[DFT-PBEsol] monoclinic CdCu2GeS3Se in Cm (remark: doubtful: the gap is so narrow that the bands may be inverted): hole conductivity effective mass (directional harmonic mean) = 1.042 m_e
[DFT (LDA)] 2H-NbSe2 in P63/mmc, +4.5% uniaxial strain along [1-100], other dimensions held: calculated band gap = 0.0 eV; vs experimental value: unstrained NbSe2 (P63/mmc): band gap = 0 eV (a metal, no gap)
[MS2] rhombohedral Mo5Al2 in R-3m: atomic volume = 15 Å³/atom
[PBEsol+D3] C7H5Br2NO2 in P-1: hole conductivity effective mass (directional harmonic mean) = 3.203 m_e
[DFT-r2SCAN] tetragonal Ga2CdGeAs4 in I-42m: Debye temperature ΘD from the average sound velocity = 306.8 K
[r²SCAN+D3(BJ)] monoclinic C3H3BrN2S3 in P21/m (remark: doubtful): electron band mass = 3.53 m_e
[DFT-r2SCAN] tetragonal Ga5IrZr in P4/mmm, (001) biaxial strain, ε = +2%: density of states within about 0.2 eV of the Fermi energy = 0.379 states/eV per atom, mean biaxial stress (tension positive) = 3.477 GPa
[GFN1-xTB (tight binding)] monoclinic WZrS3Se in Pm, +4.5% uniaxial deformation along [001], cell otherwise fixed (remark: doubtful: it relaxed to a cell whose proportions differ from the given one's by over 8%): density of states within about 0.2 eV of the Fermi energy = 0.845 states/eV per atom, strain-induced change in total energy = 8.992 meV per atom, uniaxial normal stress (compression negative) = 2.869 GPa
[vdW-DF2] BaSrCu2S2F2 in P4mm: calculated band gap = 1.3 eV
[DD-r²SCANH] monoclinic KAsH4 in C2: calculated smallest direct gap = 4.258 eV
[LDA (VWN)] tetragonal NbS in I41md: density of states within about 0.2 eV of the Fermi energy = 0.578 states/eV per atom, average vF = 4.521 10⁵ m/s
[PBEsol+DMFT] tetragonal Ga4Ni5Mn in P4/mmm: largest persistent d-electron local moment in the paramagnet = 3.617 μB, highest instantaneous on-site magnetic moment of the d electrons = 3.755 μB